[GGA-PBEsol] single Mo atom adsorbed on Zr(0001) (remark: the same calculation in r2SCAN+rVV10 missed its lab check on metal adatoms; functionals disagree on its spin): ΔE_ads from the free atom (negative = exothermic) = -5.189 eV
[r2SCAN-D4//ωB97X-D3(BJ)] gas-phase dissociative ionization e⁻ + InMe3(PH3) → InMe2(PH3) + CH3⁺ + 2 e⁻ (remark: not checked against measurements): 0 K thermochemical limit for the reaction = 12.61 eV